Simulation summary

compound  case  functional  remark  result
beta-Si3N4  vacant nitrogen site, charge 0, spin 1/2, on the N site with 3 Si at a mean 1.73 Å, about Cs symmetry, nucleus: Si with 3 N at 1.73 to 1.74 Å, with the most spin  HSE06  the isotropic part lacks core polarization  ²⁹Si principal hyperfine coupling constant (smallest in magnitude) -746 MHz; intermediate-magnitude principal value of the ²⁹Si hyperfine tensor -747 MHz; largest-magnitude principal value of the ²⁹Si hyperfine tensor -895 MHz
wurtzite-structure AlN with 12.5% of its cation sites occupied by B  stress-free, one quasi-random Al42B6N48 cell  HSE06 on r2SCAN+rVV10 geometries  this method missed its lab check  computed band gap (counting any defect levels) 5.75 eV